DFT results

| crystal | space group | case | theory | remark | static dielectric constant |
|---|---|---|---|---|---|
| brownmillerite In2O5Sr2 | Ima2 | +2% strain applied along the [001] axis | DFT (PBEsol) | doubtful | 14.1 |